The etch step *Ga + *PH2 + HBr(g) → *Ga-Br + PH3(g) (HBr turning PH2 into PH3; once the site has reacted with 2 HBr) on pristine GaP(110) surface (cell area 1.25 nm²) was studied in RPBE//r2SCAN+rVV10 (remark: not checked against measurements; a better way to the gas may need less), where its desorption energy of the gaseous product equals 0.02 eV.
C on O's site next to Sr on Hf's site in HfZrO4 (space group Pc) (polar orthorhombic phase, Hf and Zr in alternate (001) planes, charge -1, spin 1/2, on the O site with 2 Hf and 1 Zr at a mean 2.11 Å, about C1 symmetry, nucleus: C with 1 O at 1.45 Å, 1 Zr at 2.17 Å, 2 Hf at 2.17 to 2.86 Å and 1 Sr at 2.61 Å, part of the defect and with the most spin) was studied in r2SCAN on HSE06 geometries, where its net spin on the atom (in its Voronoi cell) equals 0.697 electrons.